First-principles data

At the r2SCAN level, the FeK2NaO3(1 1 -1) surface (space group C2/m) shows an ionization energy of 2.49 eV.
According to HSE06, Bi2Br3I6Rb3 (space group P-3m1) has a theoretical minimum vertical gap between the valence and conduction bands of 2.57 eV and a theoretical Eg^SOC of 1.77 eV.